{"compound": "Na3LiU2Te6", "space_group": "C2/m", "method": "r²SCAN+rVV10", "hole effective mass at 2° from the a axis [m_e]": 3.4, "effective mass of holes in the b direction [m_e]": 8.3, "hole effective mass mh* at 2° from the (001) normal [m_e]": 39}
{"compound": "ZrTeSeS", "space_group": "P2_1/m, No. 11", "method": "r²SCAN+rVV10", "band center ε_4p − EF of occupied Se states [eV]": -3.45, "S 3p orbital occupancy per atom": 4.7, "band center ε_3p − EF of occupied S states [eV]": -3.39}
{"compound": "Li2Sr6Cr2ON8", "space_group": "P-1, No. 2", "method": "DFT-r2SCAN", "CBM effective mass [m_e]": 2.00}
{"compound": "LuAlCO", "space_group": "P63mc", "method": "DFT-r2SCAN", "C 2p orbital occupancy per atom": 3.7, "DOS-weighted average of E − E_VBM over occupied C 2p states [eV]": -2.07, "O 2p orbital occupancy per atom": 5.0, "DOS-weighted average of E − E_VBM over occupied O 2p states [eV]": -5.09}